Compound  Symmetry  Case  Method  Remark  Effective energy of formation of the defect at low temperature, stoichiometric crystal [eV]
WSi2  I4/mmm  interstitial W  RPBE + dilute-defect thermodynamics  not checked against measurements; a host atom left its site as it relaxed; may not be converged with the cell's size  9.09
W5Si3  I4/mcm  W on Si's site, the 4a Si site  r²SCAN + dilute-defect thermodynamics  not checked against measurements  1.59
Ni5Al3  Cmmm  Al vacancy, the 4j Al site, with the a axis shorter than b  r²SCAN + dilute-defect thermodynamics  not checked against measurements  1.95
cubic RhAl  Pm-3m, cubic  rhodium on the aluminum site (Rh_Al)  r²SCAN + dilute-defect thermodynamics  not checked against measurements  2.56
Al3Zr  I4/mmm  Al vacancy, the 4d Al site, D023 structure  PBEsol + dilute-defect thermodynamics  not checked against measurements  2.11
cubic PtAl2  Fm-3m, cubic  platinum on the aluminum site (Pt_Al)  PBEsol + dilute-defect thermodynamics  not checked against measurements  2.57
orthorhombic Rh2Si  Pnma, orthorhombic  silicon on the rhodium site (Si_Rh), 4c rhodium site, first neighbor a silicon atom 2.39 Å away  r²SCAN + dilute-defect thermodynamics  not checked against measurements  2.77
Zr2Si  I4/mcm  interstitial Si  r²SCAN + dilute-defect thermodynamics  not checked against measurements  3.99
Zr3Al  Pm-3m  interstitial Zr  RPBE + dilute-defect thermodynamics  not checked against measurements; a host atom left its site as it relaxed  4.04
orthorhombic ZrSi2  Cmcm, orthorhombic  substitutional Zr (Zr_Si) in the off-centre configuration, Wyckoff 4c site of Si, shortest interatomic distance 2.39 Å (to Si)  RPBE + dilute-defect thermodynamics  not checked against measurements  3.68
monoclinic CuAl  C2/m, monoclinic  copper on the aluminum site (Cu_Al), Al site, Wyckoff position 2d, β = 125°  RPBE + dilute-defect thermodynamics  not checked against measurements  0.36
tetragonal Al4Ca  I4/mmm, tetragonal  aluminum vacancy (V_Al), Al site, Wyckoff 4e  PBEsol + dilute-defect thermodynamics  not checked against measurements  0.58
cubic NiAl  Pm-3m, cubic  native aluminum interstitial (Al_i)  PBEsol + dilute-defect thermodynamics  not checked against measurements; a host atom left its site as it relaxed; may not be converged with the cell's size; may depend on the cell's size  5.67
Mo3Si  Pm-3n  Mo on Si's site  RPBE + dilute-defect thermodynamics  not checked against measurements  1.73
Ti5Si3  P63/mcm  Si on Ti's site, the 4d Ti site  r²SCAN + dilute-defect thermodynamics  not checked against measurements  3.53
tetragonal Al3Hf  I4/mmm, tetragonal  hafnium on the aluminum site (Hf_Al), Al on 2b sites, Al3Ti prototype (D0_22)  r²SCAN + dilute-defect thermodynamics  not checked against measurements  0.97
RuSi  Pm-3m  Ru on Si's site  RPBE + dilute-defect thermodynamics  not checked against measurements  4.17
cubic Al2Ca  Fd-3m, cubic  native aluminum interstitial (Al_i)  r²SCAN + dilute-defect thermodynamics  not checked against measurements; a host atom left its site as it relaxed  3.13
hexagonal Zr4Al3  P6/mmm, hexagonal  native aluminum interstitial (Al_i)  RPBE + dilute-defect thermodynamics  not checked against measurements; a host atom left its site as it relaxed  3.93
orthorhombic PtSi  Pnma, orthorhombic  native silicon interstitial (Si_i)  r²SCAN + dilute-defect thermodynamics  not checked against measurements; the crystal distorts easily, so it may depend on the cell; a host atom left its site as it relaxed  4.39
orthorhombic Al3Ni  Pnma, orthorhombic  nickel on the aluminum site (Ni_Al), Al site, Wyckoff 4c  PBEsol + dilute-defect thermodynamics  not checked against measurements  1.45
AuAl  P21/m  Al on Au's site, the 2e Au site whose nearest neighbor is Al at 2.59 Å, cell with β = 92°  r²SCAN + dilute-defect thermodynamics  not checked against measurements  0.89
tetragonal Al3Ta  I4/mmm, tetragonal  aluminum vacancy (V_Al), Al site, Wyckoff position 4d, Al3Ti-type (D0_22)  r²SCAN + dilute-defect thermodynamics  not checked against measurements  2.12
orthorhombic Al2Ti  Cmmm, orthorhombic  titanium on the aluminum site (Ti_Al), the 2b Al site, with the a axis shorter than b  PBEsol + dilute-defect thermodynamics  not checked against measurements; it's magnetic in only some functionals  1.10